[PET-OMAD-S (machine-learned potential)] Hf6CN2 in P-31m: lowest optical-branch frequency at the BZ center (negative for an imaginary mode) = 111.0 cm⁻¹
[DFT-r2SCAN] Y2PtGa2 in C2/m: volume = 21.4 Å³/atom
[DFT (LDA)] K2CuVS4 in Fddd, P substituting for S, 1 in 16 (remark: doubtful: it includes the strain energy of another functional's geometry): substitution energy E_sub = 2.52 eV
[DFT-r2SCAN] FePt5Zn4 in P4/mmm, (110) surface, 4.0 Å slab: net spin moment = 0.37 Bohr magnetons per atom
[PET-MAD-S 1.6 (machine-learned potential)] InGa3N2Sb2 in R3m, (11-20) surface, 5.7 Å film: surface energy = 0.31 J/m2
[HISS] W2CoNi in C2/m, (010) surface, 8.3 Å slab: theoretical band gap = 0.00 eV
[PET-OMAD-S (machine-learned potential)] Pt4Ag in C2/m, (001) surface, 12.0 Å film: surface energy = 2.11 J/m2
[DFT-HSE06] Cs2AgCoI5Cl in Cm: CBM effective mass = 1.48 m0